Calculated properties

Pd_5 on bare Si(100)-p(2×2) featuring buckled surface dimers, no passivation by r²SCAN+rVV10 (remark: this method missed its lab check; reactions weren't searched for, so a lower one may exist) => ΔE (surface-bond-breaking vs lowest-energy intact configuration) -0.59 eV
chlorinated monoclinic HfO2(-111) with 2.3 terminal and 6.9 bridging Cl per nm², recoil ejection of HfCl from the surface, outward-normal kick to the whole HfCl group incl. shared ligands, 6 Hf-O, 1 Hf-Cl and 1 Cl-Hf bonds to the surface, Hf 2.88 Å below the highest atom, 1.31 nm² cell, 0 K by r²SCAN+rVV10 on r²SCAN geometries (remark: not checked against measurements) => energy required to fully detach neutral HfCl without re-optimisation of either fragment 21.29 eV
the aqueous conversion of [Y(NO3)(OH)(H2O)5]⁺ (dodecahedral, singlet, ligand bound by 2 O) to [Y(NO3)(OH)(H2O)7]⁺ (capped square antiprismatic, singlet, ligand bound by 1 O), balanced by liquid water; ligand, in any protonation state: nitrate by ωB97M-V/SMD//B3LYP-D4 with 12 explicit outer waters and a learned potential's vibrations (remark: not checked against measurements; unsure by about 10 kJ/mol) => standard Gibbs free energy change at 25 °C 33.0 kJ mol⁻¹
layered hexagonal AlN alloyed with Ca and Hf (8.33% and 8.33% of the cation sublattice, respectively), flat layers imposed, in-plane cell vectors of the wurtzite phase's (0001) plane scaled by -3% biaxial strain, one special quasi-random Al40Ca4Hf4N48 cell by r²SCAN (remark: not checked against measurements) => relative energy with respect to the wurtzite film 585.9 meV per formula unit
clean (0001) surface of Ti, reaction TiCl4 → TiCl3* + Cl* (dissociative adsorption), 1.19 nm² surface cell by rev-vdW-DF2//r²SCAN+rVV10 (remark: not checked against measurements; its electronic state is in doubt; other bonds change too; r2SCAN+rVV10's magnetism here may be an artefact) => ΔE_rxn from the separated reactants to the product -5.57 eV
interstitial O2 in amorphous Ga-Zn-O (Ga:Zn = 5:1), EF at the CBM, relative to O2 gas by HSE06 (relaxed in HSE06) (remark: a learned potential made the glass; not checked against measurements, and a related check on crystals missed; without dispersion) => formation energy SD over void-adjacent sites (net charge 0) 0.25 eV, formation energy SD over void-adjacent sites (net charge -1) 0.38 eV, formation energy SD over void-adjacent sites (net charge -2) 0.32 eV
OH- and H-passivated Ge(100)-2×1 (one of each per dimer, OH lining one side of the row and H the other), Ti atom (in C9H21O3Ti; bonded to 3 O, and to O of the surface) of the adsorbed product of the step O-H* + Ti(OiPr)4 → O-Ti(OiPr)3* + iPrOH, 0.78 nm⁻² coverage by r²SCAN+rVV10 (remark: the product may have lower forms) => Ti-O bond length (min) 1.79 Å, maximum Ti–O bond length 1.84 Å, Ti(adsorbate)-O(surface) bond distance 1.81 Å, height above the topmost non-hydrogen atom of the adsorbate-free surface 1.5 Å
zirconium orthosilicate (ZrSiO4) (space group I41/amd, No. 141), Si-site Y (YSi) by HSE06 (remark: this charge state isn't settled) => nearest-neighbour Y–O distance, charge state +1 2.01 Å, distance of the Y atom from the lattice site, charge +1 0.66 Å
superlattice of alternating (110) layers of perovskite SrTiO3 and SrHfO3, alternating 3 and 1 cation layers, zero stress, space group P21, pseudocubic axes with a ≤ b by PBEsol on r²SCAN+rVV10 geometries (remark: this method missed its lab check) => electronic contribution to the permittivity along a 5.62, clamped-ion permittivity along the b axis 5.67, optical dielectric constant along the c axis 5.30
NH2/NH-terminated a-Si3N4 (4.3 NH2 nm⁻², 4.3 NH nm⁻²), O atom (in a molecule with no bond to the surface; bonded to H and C; donating an H bond to O) of intact adsorbed hexafluoroacetylacetone (enol), 0.86 nm⁻² coverage by r²SCAN on r²SCAN+rVV10 geometries (remark: one small patch, and a learned potential made the glass; the surface is metastable, as it has a lower form; at best metastable, as a reacted form is lower) => ground-state partial charge on O from Bader analysis -1.27 e
diffusion of the pair of substitutional C and a vacancy on Si sites along the Σ11 (113)[1-10] symmetric tilt grain boundary in fluorite CoSi2 by PBEsol (remark: not checked against measurements) => segregation energy relative to the same defect in bulk CoSi2 (negative = favourable) -2.16 eV
the reaction H2* + Cl* → HCl* + H* on Al/Co-terminated CoAl(110) precovered with 7.7 Cl per nm², 0.91 nm² cell by r²SCAN+rVV10//rev-vdW-DF2 (remark: the same calculation in rev-vdW-DF2 missed its lab check on clean surfaces' barriers; it may split as it lands; the energy of spin polarization is rev-vdW-DF2's; DFT didn't follow the whole path; the slab's lower magnetic state isn't used) => E_act vs. separately adsorbed reactants 0.69 eV
Si2H6* → 2 SiH3* over the (111) face of C54-structured TiSi2, Si-terminated and bearing 10.3 CH3 per nm², surface cell area 1.36 nm² by r²SCAN+rVV10//rev-vdW-DF2 (remark: the same calculation in rev-vdW-DF2 missed its lab check on clean surfaces' barriers; the surface itself rearranges; the layer rearranges into a lower form than its reference; an adsorbed state may be short-lived; the layer has a lower arrangement that the search missed; the barrier may be too high, as the path starts above the reactants' lowest state; the program warned about an electronic state; counts from the reactant's rearranged layer; the top may be too high, as its layer is in a higher form than the reactant's; may include a further rebuilding of the surface; the barrier may be too low, as DFT didn't follow the whole path) => activation energy from the adsorbed reactant 3.57 eV
perovskite CaTiO3 with 1 Sr for Ca and 1 Hf for Ti in 8 formula units, one quasi-random cell, stress-free, space group P1, pseudocubic axes a ≤ b ≤ c by PBEsol (remark: not checked against measurements; the perovskite cell's tilts and polarity may come from its cation order; includes local shifts around the defects) => avg. Ti polar shift ∥ a 0.001 Å, mean polar displacement Δ_Ti along b 0.056 Å, average polar displacement of Ti along c 0.056 Å
amorphous Ga-Zn oxide (Ga:Zn = 1:2), O atom (bonded to 1 Ga and 2 Zn; to 1 Ga and 3 Zn without the defect; 2.14 Å from the defect) at an O vacancy (charge +2; the missing O was bonded to 2 Ga and 2 Zn; nearest metals Zn at 2.1 Å, Ga at 2.2 Å, Ga at 2.5 Å, Zn at 2.6 Å and Zn at 3.1 Å) by r²SCAN (remark: not checked against measurements; a learned potential made the glass; includes a lasting rearrangement of the glass; without the cell's charged background, about 0.2 eV higher per unit of positive charge; with the core hole its sign may differ) => initial-state oxygen 1s core-electron binding energy minus its mean value in the film without defects 0.14 eV, initial-state O 1s core-level shift (CLS) from the same atom's binding energy in the pristine structure 0.13 eV
amorphous In-Ga-Zn oxide (In:Ga:Zn = 1:4:1), Ga atom (with a share of the trapped electrons; neighbours O at 1.88, 1.92 and 2.06 Å; nearest metal Ga at 2.47 Å; 1.7 Å from the defect) at an O vacancy holding one H (charge -1; as H on metal; the missing O was bonded to 2 Ga and 1 Zn; nearest metals Ga at 1.3 Å, Ga at 1.7 Å, Zn at 2.1 Å, Ga at 3.0 Å and Ga at 3.5 Å) by LAK on r²SCAN geometries (remark: such values missed their lab check; a learned potential made the glass; metals trap two of the electrons, and in HSE06 such forms are almost never as stable as charge +1) => ⁷¹Ga quadrupolar coupling constant C_Q -32.5 MHz, quadrupole asymmetry parameter η 0.65
2H-MoS2 (space group P63/mmc), N on S's site, net spin 1 μB at charge 0 and 0 μB at charge -1 by r²SCAN (remark: depends on the cell's size; from an extrapolated curve; such barriers missed their lab check, and real ones can be far lower) => classical barrier to hole trapping by the defect in charge state -1, from configuration-coordinate curves 0.29 eV
tantalum disilicide (TaSi2) (space group P6222, No. 180), Zr dissolved, chemical potentials bounded by the elemental phases or spontaneous vacancy formation, competing compounds not considered by RPBE on r²SCAN geometries (remark: the same calculation in r2SCAN missed its lab check; this route is in doubt) => Q (V_Ta mechanism, equilibrium, Ta-rich, from the most stable site) 8.27 eV, activation energy for Ta-vacancy-mediated diffusion at equilibrium under Si-rich conditions, referenced to the most stable site 6.93 eV
bilayer of a-HfO2 on top of a-Al2O3, O atom (bonded to 4 Hf at 2.06 to 2.50 Å; 2.6 Å from the defect's centre; 4.3 Å into the amorphous HfO2 from the interface) at an O vacancy (charge 0; 5.1 Å into the amorphous HfO2 from the interface) in a stack by r²SCAN ΔSCF on HSE06 geometries (remark: atoms' shifts narrowly missed their lab check; one small model of the interface) => O 1s chemical shift relative to the same atom in the absence of the defect 0.00 eV
wurtzite GaN (space group P63mc), Os on Ga's site, charge 0, spin 1/2, about Cs symmetry, nucleus: Ga with 4 N at 1.95 to 1.96 Å, 3.21 Å from the atom with the most spin by DD-PBE0 on HSE06 geometries => CQ(⁶⁹Ga) 4.17 MHz, Voronoi spin population of the atom 0.008 electrons
reaction (CH3)2NNH2* → N(CH3)2* + NH2* on Rh(111) precovered with 1.3 hfac per nm², 1.57 nm² cell, hfac: hexafluoroacetylacetonate by harmonic transition-state theory on r²SCAN+rVV10//rev-vdW-DF2 (remark: the same calculation in rev-vdW-DF2 missed its lab check on clean surfaces' barriers; any barrier to entering the layer is left out; the slab's lower magnetic state isn't used; may be too fast, as any rise to the separated fragments isn't counted) => common logarithm of the reaction probability per surface collision from the gas phase at 300 °C, layer blocking not included 0.0
β-gallia (space group C2/m, No. 12), Ga-site Al neighboring Ga-site Ti (AlGa–TiGa), charge 0, spin 1/2, on the Ga site with 6 O at a mean 2.00 Å and the Ga site with 6 O at a mean 2.00 Å, about C1 symmetry, nucleus: Ti with 6 O at 1.96 to 2.15 Å, part of the defect and with the most spin by HSE06 (remark: transition-metal guests' couplings missed their lab check; much of the isotropic part may be the PAW potential's error; the orbital term is left out, and may be large) => smallest-magnitude principal value of the ⁴⁷Ti hyperfine tensor 15.4 MHz, intermediate-magnitude principal value of the ⁴⁷Ti hyperfine tensor 27.8 MHz, ⁴⁷Ti principal hyperfine coupling constant (largest in magnitude) 73.2 MHz, a_iso^core(⁴⁷Ti) 60.8 MHz
subsurface H interstitial at the Si-terminated ZrSi2(021) surface, c < a < b, 1.6 H nm⁻², lowest-energy site between 2.58 and 5.16 Å below the surface by rev-vdW-DF2 => Δr_max (host atoms) 0.16 Å, host-lattice distortion energy E_dist 0.17 eV
non-crystalline SiO2 with 4.1 F atoms per square nanometre, etch step (*O)2SiF2 + F(g) → (*O)SiF3 + *O• (F• breaking the Si-O back bond, from the Si side), initial first coordination shell of one Si: F at 1.56, 1.58 Å and O at 1.60, 1.61 Å, in-plane cell area 1.45 nm² by r²SCAN+rVV10 (remark: not checked against measurements; one patch of a glass that a learned potential made; one site of one small amorphous model; the surface is metastable, as it has a lower form) => E_ads before reaction (negative = bound) -0.43 eV, ΔE from the separated reactants to the product -0.58 eV, ΔE (separated reactants → product, best site) -0.86 eV
HCl adsorbed on Si-terminated PtSi(011) (axes b < a < c) carrying 6.3 preadsorbed Cl per nm², surface cell area 1.58 nm² by RPBE//rev-vdW-DF2 (remark: the same calculation in rev-vdW-DF2 missed its lab check on clean surfaces) => chemisorption or physisorption energy (negative if bound) 0.02 eV, change in adsorption energy relative to the clean surface (positive = weaker binding) -0.03 eV
hydroxyl-terminated monoclinic ZrO2(001) with 7.5 bridging OH/nm², loaded with 0.9 HF/nm², reaction HF(g) → HF(surface, split or whole), 1.07 nm² surface cell by r²SCAN+rVV10 (remark: not checked against measurements) => cumulative average reaction energy up to this coverage, starting from zero -1.56 eV
bare molybdenum (110) substrate, band of the skeletal bend at O bonded to C and two Mo (mixed with the Mo-O stretch of O bonded to C and two Mo; one mode per cell) at the reacting site after the step OMe* → H2C=O* + H* (earlier: OMe is adsorbed alone), cell area 1.1 nm² by PBEsol (remark: such values missed their lab check in r2SCAN+rVV10; the product may have lower forms) => harmonic frequency 351 1/cm
clean RuAl(110) surface, C atom (bonded to 2 H, C and Ru, and to Ru of the surface) of intact adsorbed (2,4-dimethylpentadienyl)(ethylcyclopentadienyl)ruthenium, 1.00 nm⁻² coverage by RPBE ΔSCF on r²SCAN+rVV10 geometries (remark: its lab check passed, but had no case like this; partly dissociated, with a bond stretched by over 18%) => C 1s binding energy (referenced to the Fermi level, calibrated to one measured line) 284.27 eV
amorphous In-Zn mixed oxide with a molar In-to-Zn ratio of 5:1, O atom (bonded to 2 In and 1 Zn at 1.93 to 2.16 Å), undefected host, quenched structure no. 5 by LAK on r²SCAN geometries (remark: such values missed their lab check; a learned potential made the glass) => ¹⁷O NMR quadrupolar coupling parameter C_Q -3.76 MHz
amorphous In-Ga-Zn oxide (In:Ga:Zn = 3:2:1), In atom (neighbours O at 2.06, 2.17, 2.19, 2.26, 2.28 and 2.34 Å; nearest metal Zn at 3.19 Å; 4.65 Å from the defect) at an O vacancy with one H 3.3 Å away (charge 0; as H on metal; the missing O was bonded to 1 Ga and 3 Zn; the metals nearest to the vacant site are Ga at 1.7 Å, In at 1.9 Å, Zn at 2.2 Å, Ga at 3.3 Å and In at 3.8 Å) by LAK on r²SCAN geometries (remark: a learned potential made the glass; this form is never the stable one in HSE06) => site-projected s spin magnetisation (PAW sphere) 0.001 electrons, p component of the local spin magnetization in the PAW sphere 0.002 electrons, spin-up minus spin-down d occupation in the atom's PAW sphere 0.001 electrons
HO2⁻-mediated Ge–Ge bond oxidation of the Ge model cluster GeH2(GeH3)–GeH3 in water, one-step oxidation, 1 extra explicit water, 1 M etchant by LC-ωPBE-D3(BJ)/SMD//B3LYP-D4 (remark: this method missed its lab check; the change with temperature is unreliable; with so few waters the barrier may be far off; ωB97M-V's barriers for Ge and SiGe are far above those from measured etch rates) => lg(k/s⁻¹) per bond from Eyring theory at 80 °C and c(etchant) = 1 mol/L -9.2
a single H adatom on Fe(100) by RPBE (remark: the same calculation in r2SCAN+rVV10 missed its lab check on barriers) => Ea for hopping along the fast-diffusion direction 0.079 eV